formula & system & functional & remark & result \\
\hline
breaking of the Si-N bond of the SiN_x model cluster Si(NH$_{2}$)$_{2}$F-NHSiH$_{3}$ by the HF/H$_{3}$O⁺ pair in water & reactants plus 3 explicit H2O, preformed etchant complex conc. 1 M, associative mechanism & PBE0-D3(BJ)/SMD//B3LYP-D4 & this method missed its lab check & Gibbs energy of the reactant complex relative to the separated reactants (25 °C) -17.5 kJ/mol; Gibbs energy of the first transition state relative to the separated reactants (Si-F forms and 3 H transfers, 25 °C) -4.2 kJ/mol; Gibbs energy of the first intermediate relative to the separated reactants (adduct, 25 °C) -91.4 kJ/mol; Gibbs energy of the second transition state relative to the separated reactants (Si-O forms, 25 °C) -74.4 kJ/mol; Gibbs energy of the second intermediate relative to the separated reactants (adduct, 25 °C) -102.8 kJ/mol; Gibbs energy of the third intermediate relative to the separated reactants (adduct, 25 °C) -91.5 kJ/mol \\
aqueous cleavage of the Si-C bond of Si(OH)3-CH2Cl (a cluster model of a low-k film, as made or after a plasma) by OH⁻ & 3 additional explicit H₂O, etchant at 1 mol L⁻¹, associative reaction path & ωB97M-V/SMD//B3LYP-D4 & this method missed its lab check & Gibbs energy of the reactant complex relative to the separated reactants (25 °C) -13.0 kJ/mol; Gibbs energy of the first transition state relative to the separated reactants (Si-O forms and H transfer, 25 °C) 41.9 kJ/mol; Gibbs energy of the intermediate relative to the separated reactants (adduct, 25 °C) 11.5 kJ/mol; Gibbs energy of the second transition state relative to the separated reactants (Si-C breaks and H transfer, 25 °C) 79.2 kJ/mol; Gibbs energy of the product complex relative to the separated reactants (25 °C) -109.4 kJ/mol \\
wet-etch step in which aqueous OH⁻ breaks the Ga-P bond of the GaP cluster model Ga(OH)$_{2}$(H$_{2}$O)-PH$_{2}$ & hydrolysis in 1 M etchant with 2 extra explicit solvent waters & ωB97M-V/C-PCM//B3LYP-D4 & this method missed its lab check; includes the metal's uptake of water; the metal may hold too few waters & Gibbs energy of the reactant complex relative to the separated reactants (25 °C) -87.0 kJ/mol; Gibbs energy of the first transition state relative to the separated reactants (Ga-O forms and Ga-P breaks, 25 °C) 10.3 kJ/mol; Gibbs energy of the intermediate relative to the separated reactants (with the bond broken and no new group other than water on the metal, 25 °C) -9.8 kJ/mol; Gibbs energy of the second transition state relative to the separated reactants (H transfer, 25 °C) -10.7 kJ/mol; Gibbs energy of the product complex relative to the separated reactants (25 °C) -83.0 kJ/mol \\
aqueous cleavage of the Ti-N bond of Ti(NH2)3-NHTi(NH2)3 (a cluster model of a nitrogen-rich nitride of Ti) by H2O2 (keeping its O-O bond) & 3 additional explicit waters, etchant concentration 1 mol/L, via initial coordination of the entering group to the metal & LC-ωPBE-D3(BJ)/SMD//B3LYP-D4 & this method missed its lab check; includes the metal's uptake of water; the metal may hold too few waters; forms with a further bridge, which can be much lower, were left out & Gibbs energy of the reactant complex relative to the separated reactants (25 °C) -378.2 kJ/mol; Gibbs energy of the first intermediate relative to the separated reactants (with the bond whole and a new group other than water on the metal, 25 °C) -400.8 kJ/mol; Gibbs energy of the second transition state relative to the separated reactants (H transfer, 25 °C) -400.9 kJ/mol; Gibbs energy of the second intermediate relative to the separated reactants (with the bond whole and a new group other than water on the metal, 25 °C) -436.1 kJ/mol; Gibbs energy of the third transition state relative to the separated reactants (Ti-N breaks, 25 °C) -390.3 kJ/mol; Gibbs energy of the product complex relative to the separated reactants (25 °C) -494.3 kJ/mol \\
the aqueous cleavage of the Si-O bond of Si(CH3)3-OSi(OH)3 (a cluster model of a silylated oxide or low-k film) by F⁻ with NH4⁺ & 3 further explicit waters, etchant at 1 mol/L, its parts already together, associative path & ωB97M-V/C-PCM//B3LYP-D4 & this method missed its lab check & Gibbs energy of the reactant complex relative to the separated reactants (25 °C) 16.2 kJ/mol; Gibbs energy of the first transition state relative to the separated reactants (Si-F forms, 25 °C) 79.0 kJ/mol; Gibbs energy of the intermediate relative to the separated reactants (adduct, 25 °C) 76.2 kJ/mol; Gibbs energy of the second transition state relative to the separated reactants (Si-O breaks, 25 °C) 89.2 kJ/mol; Gibbs energy of the product complex relative to the separated reactants (25 °C) 52.3 kJ/mol \\
the aqueous cleavage of the Sn-O bond of Sn(OH)3-OSn(OH)2CH3 (a cluster model of a tin-oxo resist) by HF with H3O⁺ & 3 further explicit waters, etchant at 1 mol/L, its parts already together, a path on which the metal first binds the new group & ωB97M-V/C-PCM//B3LYP-D4 & this method missed its lab check; includes the metal's uptake of water; the metal may hold too few waters; forms with a further bridge, which can be much lower, were left out & Gibbs energy of the reactant complex relative to the separated reactants (25 °C) -88.7 kJ/mol; Gibbs energy of the first transition state relative to the separated reactants (Sn-F forms, 25 °C) -54.2 kJ/mol; Gibbs energy of the first intermediate relative to the separated reactants (with the bond whole and a new group other than water on the metal, 25 °C) -121.4 kJ/mol; Gibbs energy of the second transition state relative to the separated reactants (2 H transfers, 25 °C) -101.5 kJ/mol; Gibbs energy of the second intermediate relative to the separated reactants (with the bond whole and a new group other than water on the metal, 25 °C) -117.6 kJ/mol; Gibbs energy of the third transition state relative to the separated reactants (Sn-O breaks, 25 °C) -84.7 kJ/mol \\
aqueous hydrolysis of the silicon model compound Si(SiH$_{3}$)$_{2}$(OH)-SiH$_{3}$ at the Si-Si bond & in neat water with 2 additional explicit waters, direct route without adduct formation & ωB97M-V/C-PCM//B3LYP-D4 & this method missed its lab check & Gibbs energy of the reactant complex relative to the separated reactants (25 °C) 14.7 kJ/mol; Gibbs energy of the transition state relative to the separated reactants (Si-O forms, Si-Si breaks and 4 H transfers, 25 °C) 129.0 kJ/mol; Gibbs energy of the product complex relative to the separated reactants (25 °C) -75.4 kJ/mol \\
aqueous Ge-Si oxidation by CH3CO3H (SiGe cluster model: Ge(OH)$_{2}$F-SiH$_{3}$) & with 3 extra water molecules treated explicitly, 1 mol L⁻¹ etchant, oxidation via a multistep mechanism & ωB97M-V/SMD//B3LYP-D4 & this method missed its lab check & Gibbs energy of the reactant complex relative to the separated reactants (25 °C) 17.4 kJ/mol; Gibbs energy of the intermediate relative to the separated reactants (adduct, 25 °C) 40.5 kJ/mol; Gibbs energy of the second transition state relative to the separated reactants (Si-O forms, Ge-Si breaks, O-O breaks and H transfer, 25 °C) 75.4 kJ/mol; Gibbs energy of the product complex relative to the separated reactants (25 °C) -422.5 kJ/mol \\
F⁻-induced Si–Si bond scission in the silicon model cluster SiHF$_{2}$–SiH$_{3}$ in water & 3 additional explicit H₂O, etchant at 1 mol L⁻¹, associative reaction path & ωB97M-V/C-PCM//B3LYP-D4 & this method missed its lab check & Gibbs energy of the reactant complex relative to the separated reactants (25 °C) 26.4 kJ/mol; Gibbs energy of the first transition state relative to the separated reactants (Si-F forms, 25 °C) 32.4 kJ/mol; Gibbs energy of the first intermediate relative to the separated reactants (adduct, 25 °C) -17.7 kJ/mol; Gibbs energy of the second transition state relative to the separated reactants (Si-O forms, 25 °C) 9.5 kJ/mol; Gibbs energy of the second intermediate relative to the separated reactants (adduct, 25 °C) 6.9 kJ/mol; Gibbs energy of the third transition state relative to the separated reactants (Si-Si breaks, 25 °C) 45.3 kJ/mol \\
HF-assisted H$_{2}$O$_{2}$ oxidation of the Si-Si bond of the Si model cluster SiH$_{2}$(SiH$_{3}$)-SiH$_{3}$ in aqueous solution & 3 additional explicit water molecules, 1 M preassociated etchant, single-step oxidation & LC-ωPBE-D3(BJ)/SMD//B3LYP-D4 & this method missed its lab check & Gibbs energy of the reactant complex relative to the separated reactants (25 °C) 24.8 kJ/mol; Gibbs energy of the transition state relative to the separated reactants (2 Si-O bonds form, Si-Si breaks, O-O breaks and 2 H transfers, 25 °C) 151.1 kJ/mol; Gibbs energy of the product complex relative to the separated reactants (25 °C) -460.8 kJ/mol \\
NH$_{3}$-aided aqueous reaction of water with the In$_{2}$O$_{3}$ model cluster In(OH)$_{2}$(H$_{2}$O)-OIn(OH)$_{2}$(H$_{2}$O) that breaks the In–O bond & hydrolysis in 1 M etchant with 3 extra explicit solvent waters & ωB97M-V/C-PCM//B3LYP-D4 & this method missed its lab check; includes the metal's uptake of water; the metal may hold too few waters; forms with a further bridge, which can be much lower, were left out & Gibbs energy of the reactant complex relative to the separated reactants (25 °C) -69.6 kJ/mol; Gibbs energy of the transition state relative to the separated reactants (In-O breaks, 25 °C) -26.4 kJ/mol; Gibbs energy of the product complex relative to the separated reactants (25 °C) -29.7 kJ/mol \\
oxidation of the Si–H bond in the silicon cluster model SiH(SiH$_{3}$)$_{2}$–H by aqueous Cl$_{2}$ & 3 additional explicit water molecules, 1 M etchant, single-step oxidation & ωB97M-V/C-PCM//B3LYP-D4 & this method missed its lab check & Gibbs energy of the reactant complex relative to the separated reactants (25 °C) 35.3 kJ/mol; Gibbs energy of the transition state relative to the separated reactants (Si-O forms, H-Cl forms, Si-H breaks, Cl-Cl breaks and 2 H transfers, 25 °C) 58.9 kJ/mol; Gibbs energy of the product complex relative to the separated reactants (25 °C) -278.1 kJ/mol \\
the aqueous cleavage of the Sc-O bond of Sc(OH)2(H2O)-OSc(OH)2(H2O) (a cluster model of Sc2O3) by acid hydrolysis with H3O⁺ & 3 further explicit waters, etchant at 1 mol/L, hydrolysis & PBE0-D3(BJ)/SMD//B3LYP-D4 & this method missed its lab check; includes the metal's uptake of water; the metal may hold too few waters; forms with a further bridge, which can be much lower, were left out & Gibbs energy of the reactant complex relative to the separated reactants (25 °C) -98.0 kJ/mol; Gibbs energy of the transition state relative to the separated reactants (Sc-O breaks, 25 °C) -45.6 kJ/mol; Gibbs energy of the product complex relative to the separated reactants (25 °C) -55.9 kJ/mol \\
the aqueous cleavage of the Ti-N bond of Ti(OOH)(OH)2-NHTi(OH)3 (a cluster model of titanium nitride in peroxide) by acid hydrolysis with H3O⁺ & 3 further explicit waters, etchant at 1 mol/L, hydrolysis & LC-ωPBE-D3(BJ)/SMD//B3LYP-D4 & this method missed its lab check; includes the metal's uptake of water; the metal may hold too few waters; forms with a further bridge, which can be much lower, were left out & Gibbs energy of the reactant complex relative to the separated reactants (25 °C) -7.6 kJ/mol; Gibbs energy of the transition state relative to the separated reactants (Ti-N breaks, 25 °C) 30.3 kJ/mol; Gibbs energy of the product complex relative to the separated reactants (25 °C) -68.9 kJ/mol \\
the aqueous oxidation of the Si-Si bond of Si(SiH3)F2-SiH3 (a cluster model of silicon) by Br2 & 3 further explicit waters, etchant at 1 mol/L, one-step oxidation & r²SCAN-D4/SMD//B3LYP-D4 & this method missed its lab check & Gibbs energy of the reactant complex relative to the separated reactants (25 °C) 26.0 kJ/mol; Gibbs energy of the transition state relative to the separated reactants (Si-O forms, Si-Br forms, Si-Si breaks, Br-Br breaks and H transfer, 25 °C) 63.5 kJ/mol; Gibbs energy of the product complex relative to the separated reactants (25 °C) -325.1 kJ/mol \\
SiF$_{3}$–CH$_{3}$ + HF$_{2}$⁻(aq) (Si–C cleavage, low-k SiCOH cluster model) & 1 further explicit water, etchant at 1 mol/L, associative path & ωB97M-V/C-PCM//B3LYP-D4 & this method missed its lab check; with so few waters the separated reactants lie too high, so the etchant seems too reactive & Gibbs energy of the reactant complex relative to the separated reactants (25 °C) 31.1 kJ/mol; Gibbs energy of the first transition state relative to the separated reactants (Si-F forms and H transfer, 25 °C) 35.4 kJ/mol; Gibbs energy of the intermediate relative to the separated reactants (adduct, 25 °C) 2.2 kJ/mol; Gibbs energy of the second transition state relative to the separated reactants (Si-F forms, Si-C breaks and 2 H transfers, 25 °C) 129.0 kJ/mol; Gibbs energy of the product complex relative to the separated reactants (25 °C) -116.7 kJ/mol \\